{"formula": "AgF₆Tl", "sg": "P-1", "case": "element: F, site: F1", "xc": "the Bethe-Salpeter equation for an X-ray absorption spectrum (on r2SCAN's bands)", "F K-edge XANES first-peak cross section (BSE) [Mb]": 1.640}